DFT results

Compound  Symmetry  Functional  Interband contribution to ε_2 at 3 eV  Interband contribution to ε_2 at 5 eV
Fe5Rh3  Cmmm, #65  r2SCAN  21  6.9
SrNi2Sb2  P4/nmm  r2SCAN  7.6  6.8
Ag2CdGeSe2Te2  Fmm2, #42  r2SCAN+rVV10  5.5  7.5
AlFeZn2  I4/mmm, #139  r2SCAN  25  13